| crystal | space group | case | theory | result |
|---|---|---|---|---|
| La3Pd2Ag | R-3c | - | GGA-PBEsol | average volume per atom 27 Å³ per atom |
| Rb2PtC6N6 | P-31m | - | HSE06 | calculated bandgap energy 7.3 eV |
| SrPt2SnAs | P21/m | (100) surface plane, 9.1 Å slab | HSE06 | electron work function 4.0 eV |
| Mo12CoIr3 | Fm-3 | - | r²SCAN | average volume per atom 15 Å³ per atom |